First-principles data

[r²SCAN] TiWB4 (Immm, #71): unscreened plasma frequency = 6.89 eV, Fermi velocity v_F (rms) = 7.09 ×10⁵ m/s, λ × ρ_0 = 7.67 ×10⁻¹⁶ Ω m², lowest Drude plasma frequency = 6.23 eV, highest plasma frequency ω_p in any direction = 7.30 eV, best-axis ρλ = 6.67 ×10⁻¹⁶ Ω m²
[r²SCAN] Ca6GeSi2 (Immm, #71): unscreened plasma frequency = 2.27 eV, Fermi velocity v_F (rms) = 6.22 ×10⁵ m/s, λ × ρ_0 = 68.0 ×10⁻¹⁶ Ω m², lowest Drude plasma frequency = 1.08 eV, highest plasma frequency ω_p in any direction = 3.62 eV, best-axis ρλ = 32.1 ×10⁻¹⁶ Ω m²
[r²SCAN] V5Se8 (C2/m, #12): unscreened plasma frequency = 0.21 eV, Fermi velocity v_F (rms) = 1.09 ×10⁵ m/s, lowest Drude plasma frequency = 0.16 eV, highest plasma frequency ω_p in any direction = 0.26 eV, degree of spin polarization of the current = 100 %
[r²SCAN] Sc2Co3Al (P63/mmc): unscreened plasma frequency = 2.89 eV, Fermi velocity v_F (rms) = 2.58 ×10⁵ m/s, λ × ρ_0 = 18.6 ×10⁻¹⁶ Ω m², lowest Drude plasma frequency = 2.46 eV, highest plasma frequency ω_p in any direction = 3.59 eV, best-axis ρλ = 15.3 ×10⁻¹⁶ Ω m²